ωB97M-V//ωB97X-D3(BJ) gives the gas-phase ligand exchange Co(CH2CHCH2)(CO)3 + Al(CH3)3 → Co(CH3)(CO)3 + Al(CH2CHCH2)(CH3)2 (remark: not checked against measurements) a Δ_rH(298 K) of 103.6 kJ mol⁻¹, a reaction Gibbs free energy (T = 100 °C, p = 1 bar) of 93.4 kJ mol⁻¹, a reaction Gibbs free energy (T = 200 °C, p = 1 bar) of 90.0 kJ mol⁻¹, a reaction Gibbs free energy (T = 300 °C, p = 1 bar) of 86.4 kJ mol⁻¹ and a reaction Gibbs free energy (T = 400 °C, p = 1 bar) of 82.7 kJ mol⁻¹.

DFT (LDA) gives polar orthorhombic Hf0.5Zr0.5O2 (space group 29) with cation-site Ca at 6.25% and compensating O vacancies on 3.12% of the O sublattice (on a (001) polar-phase template at +2% epitaxial strain, in its own energetically favored orientation, one Hf15Zr15Ca2O62 quasirandom configuration) (remark: not checked against measurements) an energy referenced to the polar Pca21 film of -17.3 meV per formula unit.

DD-r2SCAN predicts that the C_Si–Sb_Si complex in Si (total magnetization (μB): 0 for q = +1, 1 for q = 0) (remark: the pair isn't bound at some charges; such barriers missed their lab check, and real ones can be far lower) has a classical barrier to hole trapping by the defect in charge state 0, from configuration-coordinate curves of 0.08 eV.

DFT-r2SCAN predicts that an O atom (bonded to 2 In and 1 Ga; 3.04 Å from the defect) at an O vacancy holding two H (charge +2; as one H on metal and a hydroxyl; the missing O was bonded to 1 In and 2 Ga; nearest metals Ga at 1.9 Å, In at 1.9 Å, Ga at 3.1 Å, Ga at 3.2 Å and Ga at 3.6 Å) in amorphous In-Ga-Zn oxide (In:Ga:Zn = 2:3:1) (remark: not checked against measurements; a learned potential made the glass; includes a lasting rearrangement of the glass; without the cell's charged background, about 0.2 eV higher per unit of positive charge; with the core hole its sign may differ) has a ΔE_B(O 1s, initial state) with respect to the pristine-film O average of 0.18 eV and an O 1s binding energy shift in the initial-state approximation, relative to the same atom without the defect of 0.11 eV.

r2SCAN ΔSCF predicts that an In atom (with a share of the trapped electrons; neighbours O at 2.16, 2.24, 2.26 and 2.27 Å; nearest metal In at 2.87 Å; 1.71 Å from the defect) at an O vacancy with one H 2.6 Å away (charge -1; as H on metal; the missing O was bonded to 3 In; the metals nearest to the vacant site are In at 1.7 Å, In at 1.8 Å, In at 2.3 Å, In at 3.1 Å and Ga at 3.4 Å) in non-crystalline In–Ga–Zn oxide with [In]:[Ga]:[Zn] = 2:1:1 (remark: not checked against measurements; a learned potential made the glass; it may ionize in a larger cell; metals trap two of the electrons, and in HSE06 such forms are almost never as stable as charge +1; without the cell's charged background, about 0.2 eV higher per unit of positive charge) has a ΔE_B(In 3d) with respect to the pristine-film In average of -0.49 eV.

r2SCAN+rVV10 predicts that OH on S's site in free-standing monolayer PdS2 (pentagonal) (remark: not checked against measurements) has a formation energy when neutral (from O2 gas, H2 gas and α-S) of -0.36 eV.

PBEsol on HSE06 geometries gives Ru on Zr's site in monoclinic ZrO2 [P21/c] (charge -3, spin 1/2, about C1 symmetry, nucleus: Zr with 7 O at 2.12 to 2.30 Å and 1 Ru at 2.68 Å, 2.68 Å from the atom with the most spin) (remark: not checked against measurements; this charge is never the stable one) an e²qQ/h (⁹¹Zr) of 21.2 MHz.

r2SCAN+rVV10 gives the reaction N-H* + Ti(OiPr)4 → N-Ti(OiPr)3* + iPrOH (first ligand exchange) on AlN(10-10), with one NH2 on each top Al and one H on each top N (0.93 nm² cell) a computed thin-slab band gap including surface states before the reaction of 4.14 eV and a computed final-state band gap E_g of the thin slab (with surface states, without any gas-phase product) of 3.97 eV.

DFT-r2SCAN predicts that nickel diffusing by the vacancy mechanism in HfC [#225] (C-site species + V_C pair, chemical-potential range cut off by elemental precipitation or spontaneous vacancies, stability against other compounds not imposed) (remark: this method missed its lab check; diffusion in real samples may be far faster) has an activation energy of diffusion with equilibrium vacancies, Hf-rich of 3.01 eV and an activation energy of diffusion with equilibrium vacancies, C-rich of 4.46 eV.

transition-state theory with Eckart tunneling on ωB97M-V//ωB97X-D3(BJ) gives the protonolysis reaction TaBr5 + (CH3)2NNH2 → Ta(CH3N(CH3)NH)Br4 + HBr in the gas phase (remark: this method missed its lab check on rates; overstated, as the saddle lies below the reactants) a log₁₀ of the rate coefficient in cm³ molecule⁻¹ s⁻¹ at 100 °C in the high-pressure limit of -14.8, a log₁₀ of the rate coefficient in cm³ molecule⁻¹ s⁻¹ at 200 °C in the high-pressure limit of -15.0, a log₁₀ of the rate coefficient in cm³ molecule⁻¹ s⁻¹ at 300 °C in the high-pressure limit of -15.0 and a log₁₀ of the rate coefficient in cm³ molecule⁻¹ s⁻¹ at 400 °C in the high-pressure limit of -15.1.

PBEsol ΔSCF on r2SCAN+rVV10 geometries gives a surface Ta atom (bonded to H and 10 Ta; level with the adsorbate-free surface's top heavy atom; one of 2 alike) beside the adsorbed product of the step NH3 → NH2* + H* (NH3 dissociates at a bond to H) on adsorbate-free Ta(110) (θ = 0.81 nm⁻²) (remark: the product may have lower forms) a Ta 4f7/2 binding energy (referenced to the Fermi level, calibrated to one measured line) of 21.92 eV and a ΔBE(Ta 4f7/2) vs. the substrate peak of 0.36 eV.

optB88-vdW//rev-vdW-DF2 gives the reaction Al(N(CH3)2)2(Me-amd)* → Al(N(CH3)2)2* + Me-amd* on Al/Cu-terminated η2-CuAl(001) (axes b < c < a) (Me-amd: N,N'-dimethylacetamidinate) (remark: the same calculation in rev-vdW-DF2 missed its lab check; the barrier may be too low, as DFT didn't follow the whole path) a barrier height from the adsorbed reactant to the transition state of 0.85 eV and a transition-state energy referenced to the vapor-phase reactant of -2.34 eV.

CCSD(T)//ωB97X-D3(BJ) gives the gas-phase dissociative electron attachment e⁻ + Sc(tBu)Cl2 → Sc(tBu)Cl⁻ (rearranged) + Cl (remark: not checked against measurements; spin-contaminated) a thermochemical onset at 0 K of 4.39 eV.

PBE0-D3(BJ) on r2SCAN+rVV10 geometries predicts that the reaction Si-H + HBr → Si-Br + H2 of one molecule with one Si-H bond in a-SiC:H (42 at.% H, Si40C44H60) (representative 1.48 Å bond, attacked Si with 1 H, 1 C and 2 Si neighbours, leaving H with 1 Si neighbours) (remark: barely checked against measurements; the glass is a bond-switching model; probably about 0.2 eV too low, to judge by coupled cluster on molecules; the highest of 2 saddles; includes a lasting rearrangement of the glass; a higher saddle may lie on the way) has an E_TS (vs. free gas + empty glass) of 1.64 eV.

r2SCAN-D4/SMD//B3LYP-D4 predicts that hydrolysis of the Si–Ge bond in the SiGe cluster model SiF3-Ge(SiH3)3 by H2O in aqueous solution (3 additional explicit water molecules, pure water, associative mechanism) (remark: this method missed its lab check; the change with temperature is unreliable; ωB97M-V's barriers for Ge and SiGe are far above those from measured etch rates) has a common logarithm of the transition-state theory (TST) rate per bond per second in pure water at 80 °C of 4.3 and a common logarithm of the transition-state theory (TST) rate per bond per second in pure water at 160 °C of 4.6.

HSE06+D3(BJ) predicts that a V_O carrying 2 extra H atoms near the amorphous Al2O3/single-layer WSe2 interface (in the amorphous Al2O3, 1.7 Å away from interface 1) (remark: one site in one model; shallow levels aren't counted; includes a wider rearrangement of the stack) has a most stable charge state for E_F at the valence band maximum of monolayer WSe2 of 2 e and a ground-state defect charge q with ε_F at the monolayer WSe2 conduction-band minimum of 0.00 e.

DFT-r2SCAN gives an In atom (with a share of the trapped electrons; neighbours O at 2.18, 2.19, 2.22 and 2.41 Å; nearest metal Zn at 2.59 Å; 2.67 Å from the defect) at interstitial H (charge -1; as a hydroxyl; nearest metals Zn at 2.4 Å, Zn at 2.4 Å, Ga at 2.6 Å, In at 2.7 Å and Ga at 3.0 Å) in non-crystalline In–Ga–Zn oxide with [In]:[Ga]:[Zn] = 1:3:6 (remark: a learned potential made the glass; metals trap two of the electrons, and in HSE06 such forms are almost never as stable as charge +1; includes a lasting rearrangement of the glass) a gain ΔN_s in sphere-integrated s-state occupation, referenced to the same atom in the defect-free system of 0.15.

rev-vdW-DF2//r2SCAN+rVV10 predicts that the reaction OMe* → O* + CH3* (ligand's decomposition on a metal; following MeOH → OMe* + H) on bare Ir(111) (1.02 nm² cell) (remark: not checked against measurements) has a reaction energy (ΔE_rxn) of -0.19 eV and a ΔE_r (product at best site found) of -0.49 eV.

DFT-HSE06 gives the Ga_Si–H_i complex in 4H-SiC (4H polytype, charge -1, spin 1/2, on the quasi-cubic site of Si, about Cs symmetry, nucleus: H with 3 Si at 1.95 to 2.00 Å and 3 C at 2.07 to 2.11 Å, part of the defect and with the most spin) (remark: this charge is never the stable one) a ¹H isotropic hyperfine coupling constant of 1047 MHz, a T(¹H) (A∥ = A_iso + 2T) of 0.68 MHz, a spin density integrated over the atom's Voronoi cell of 0.485 electrons, a s-orbital spin population in the atom's PAW sphere of 0.273 electrons and a p contribution to the site's PAW-sphere spin magnetisation of 0.002 electrons.

rev-vdW-DF2//r2SCAN+rVV10 predicts that SiMe3(NMe2) adsorbed on α-cristobalite SiO2(101) with 4.9 NH2 per nm² (molecular adsorption, coverage 0.61 nm⁻²) (remark: not checked against measurements; the surface is metastable, as it has a lower form) has an adsorption energy E_ads (negative = exothermic) of -0.61 eV.

rev-vdW-DF2 gives Pt_4 supported on β-Si3N4 (10-10) with 4.5 NH2 per nm² and 4.5 NH per nm² (best structure from the search, no reaction with the substrate) (remark: the same calculation in r2SCAN+rVV10 missed its lab check; rests on an intact structure that is metastable against reacting with the surface; the program warned about an electronic state) an average energy per atom needed to remove all atoms of the cluster from the surface to vacuum as free atoms of 4.07 eV.

r2SCAN+rVV10//rev-vdW-DF2 gives the reaction HfHCpN* → HfH(Cp)* + N* on Hf/N-terminated HfN(100) (remark: this method puts whole depositions too far uphill) a reaction energy with each species adsorbed separately of 2.46 eV.

r2SCAN+rVV10 gives polar orthorhombic HfO2 (space group 29) with cation-site Sc at 6.25% and compensating O vacancies on 1.56% of the O sublattice ((001) film, +2% biaxial strain, one Hf30Sc2O63 SQS, lowest-barrier unconstrained switching path found, 32 f.u.) a cell volume per cation at the saddle point of 34.28 Å^3 and a computed E_g (at the transition state) of 4.13 eV.

r2SCAN + defect scattering theory predicts that a single additional In atom in CoSi2 [#225] (Si-site kick-out, with the displaced Si kept in the cell) (remark: not checked against measurements; less reliable, as a host atom has left its site) has a Δρ_0/c in the dilute limit of 17.6 μΩ cm per at.%.